| compound | space group | case | theory | remark | result |
|---|---|---|---|---|---|
| AlCu9NiRu | P3m1, No. 156 | neutral vacancy on the Cu sublattice (next to 3 Al, 10 Cu and 1 Ru), 36-atom cell | SG4 | - | density of states within about 0.4 eV of the Fermi level 0.680 states/eV per atom |
| RhNbTaTi | F-43m, No. 216 | (110) slab, 4.5 Å film | r2SCAN | doubtful | density of states within about 0.2 eV of the Fermi level 0.820 states/eV per atom |